Computed values

Crystal, System, Theory, Electron affinity [eV]
CrSnTe3, isolated sheet, SCAN, 4.6